DFT results

- zinc-blende GaN (F-43m): r2SCAN+D3(BJ) (remark: doubtful: it includes the strain energy of another functional's geometry) ΔE (vs. P63mc phase) -273.7 meV per atom
- beta-GaSe (P63/mmc): PET-MAD-S 1.6 (machine-learned potential) (remark: doubtful: it includes the strain energy of another functional's geometry) ΔE (vs. P63mc phase) -0.80 meV per atom